## Tl2CuNiCl6 in P-3m1
r2SCAN+rVV10 results
DOS within ~0.2 eV of E<sub>F</sub>: 0.462 states/eV per atom
spin polarisation near the Fermi level: -99.98 %
largest on-site spin moment: 1.568 μB